First-principles data

At the r²SCAN0 level, RbBa$_7$Sr$_8$O$_{16}$ [C2/m] shows a net magnetic moment of 0.03 μB per atom.

At the HSE06 hybrid DFT level, Cu$_2$InAlSe$_2$S$_2$ [C2] shows a theoretical band gap of 1.74 eV.